With DFT-PBEsol, we obtain for P_Te in Cd3SSeTe (#156) (1 of 4 replaced) a lattice constant a of 4.272 Å, a lattice constant c of 10.65 Å, a mean distance from the doped site to its 4 nearest neighbours of 2.488 Å and a change in volume per atom of -3.071 %.

Calculations on AlBN2 (11-20) (#156) (5.7 Å thick film) with DFT-HSE06 yield an electron affinity of 2.3 eV.